Q: What does SG4 give for GaAl₄N₂P₃ [I-4m2, No. 119] (-1.6% isotropic strain within the (001) plane)?
A: The volume is 15 Å³ per atom.

Q: What does GGA-PBEsol give for Hf₂CoZnGe₂ [P3m1, No. 156]?
A: The ρλ figure of merit for basal-plane transport is 17.32 10⁻¹⁶ Ω m², the (ρλ)_c is 26.39 10⁻¹⁶ Ω m², the ν_VRH is 0.286, the polycrystalline longitudinal elastic wave velocity vl is 4.704 km/s, the vt (polycrystal) is 2.575 km/s and the ΘD (elastic) is 341.7 K.

Q: What does GGA-PBEsol give for AlGaPBi [Cc, No. 9]?
A: The formation energy is -0.2 eV atom⁻¹.

Q: What does LDA give for KCoO2 [P4/nmm] (-2% biaxial strain in the (001) plane) (remark: not the ground state)?
A: The net magnetization is 1.0 μB/atom.

Q: What does HSE give for ordered In₀.₄Ga₀.₆P₀.₈Sb₀.₂ [R3m, No. 160]?
A: The calculated bandgap is 0.3 eV.

Q: What does r²SCAN give for CsK3Cl4 [Cmmm] (+1.5% biaxial strain in the (010) plane) (remark: without LO-TO splitting)?
A: The highest optical phonon frequency at Γ is 160 1/cm.

Task: estimate the r²SCAN result for W2ZnO4 [Fd-3m] (-0.75% biaxial strain in the (111) plane).
Answer: lattice parameter along the a axis 8.520 angstrom, ρ_calc 10.68 g cm⁻³, mean nearest-neighbor separation 1.935 angstrom, minimum first-shell coordination distance d_min of W 2.117 angstrom, maximum first-shell bond length around tungsten 2.121 angstrom and lattice strain Δd/d0 of the (111) planes 1.359 %

Q: What does LDA give for In₄NP₂As [Cm, No. 8]?
A: The volume is 23 Å³ per atom.